First-principles data

Calculations on B2H6 on fully dehydroxylated α-quartz SiO2(0001), closed by siloxane bridges (coverage 0.70 per nm², intact) with RPBE-D3//r2SCAN+rVV10 (remark: not checked against measurements) yield an adsorption energy (negative if bound) of -0.27 eV.
With RPA@PBEsol//r2SCAN+rVV10, we obtain for RuCp2 adsorbed on β-Si3N4(0001) with 6.0 NH2 and 6.0 NH per nm² (coverage 0.67 per nm², intact) (remark: not checked against measurements) an adsorption energy (negative if bound) of -0.39 eV.
With rev-vdW-DF2, we obtain for SiH3Cl adsorbed on Mo(321) (remark: this method missed its lab check; some starts fell apart, so it may be short-lived) an adsorption energy E_ads (negative = bound) of -2.28 eV and a formation energy E_f with respect to gaseous SiH4, HCl and H2 of -3.04 eV.
With rev-vdW-DF2, we obtain for RuO4 adsorbed on Ru(0001) with an H precoverage of 11.8 nm⁻² (1.02 nm² cell) (remark: this method missed its lab check on clean surfaces; it may split as it lands) an adsorption energy E_ads (negative = bound) of -3.41 eV.
Calculations on W(NtBu)2(NMe2)2 adsorbed on hydroxylated monoclinic HfO2(-111), with 2.3 terminal OH, 2.3 bridging OH and 2.3 H2O per nm² (coverage 0.57 per nm², intact) with r2SCAN+rVV10 (remark: not checked against measurements) yield an adsorption energy (negative if bound) of -1.15 eV.
With HSE06-D3//r2SCAN+rVV10, we obtain for AlCl3 adsorbed on Si(111), with one OH on each top Si atom (coverage 0.87 per nm², intact) (remark: not checked against measurements; an idealized termination; counts from the monomer, though the vapour can be largely dimers) an adsorption energy (negative if bound) of -1.99 eV.
Calculations on Si2H6 adsorption on AlN(0001) covered by NH2 on 0.75 and NH3 on 0.25 of the top Al atoms (coverage 1.00 per nm², intact) with RPBE-D3//r2SCAN+rVV10 (remark: not checked against measurements; the slab has an unscreened polarization field) yield an adsorption energy (negative if bound) of -0.33 eV.
Calculations on EtOH adsorbed on amorphous Al2O3 with 7.2 F per nm² (coverage 0.90 per nm², intact) with HSE06-D3//r2SCAN+rVV10 (remark: not checked against measurements; one small patch, and a learned potential made the glass; the surface is metastable, as it has a lower form) yield an adsorption energy (negative if bound) of -1.63 eV.
With vdW-DF2, we obtain for GaCl3 on Ir(111) with one fcc-hollow O per four surface Ir atoms in a (2×2) arrangement (coverage 0.98 per nm², intact) (remark: not checked against measurements; counts from the monomer, though the vapour can be largely dimers; at best metastable, as a reacted form is lower in r2SCAN+rVV10) an adsorption energy (negative if bound) of -1.21 eV.
Calculations on Cl2 adsorbed on bare rutile TiO2(110) (coverage 0.87 per nm², intact) with RPBE-D3//r2SCAN+rVV10 (remark: not checked against measurements; depends on the slab's thickness) yield an adsorption energy (negative if bound) of -0.36 eV.
Calculations on SiH2I2 on fluorinated m-ZrO2(-111), surface F density 18.0 × 10¹⁴ cm⁻² (coverage 0.75 per nm², intact) with ωB97M-V//r2SCAN+rVV10 (remark: not checked against measurements; the surface is metastable, as it has a lower form) yield an adsorption energy (negative if bound) of -0.59 eV.
Calculations on AlCpCl2 adsorbed on Al-terminated γ-TiAl(110) with RPBE//rev-vdW-DF2 (remark: the same calculation in rev-vdW-DF2 missed its lab check) yield an adsorption energy E_ads (negative = bound) of -0.83 eV and a ΔE_form (ref. Al(s), CH4(g), HCl(g), H2(g)) of 3.60 eV.
Calculations on Al3Sc(111) slab with Al/Sc termination carrying adsorbed Al(N(CH3)2)Cl2 with optB88-vdW//rev-vdW-DF2 (remark: the same calculation in rev-vdW-DF2 missed its lab check) yield an adsorption energy E_ads (negative = bound) of -2.11 eV and a formation energy with Al(s), CH4(g), NH3(g), HCl(g) and H2(g) as reference species of -2.95 eV.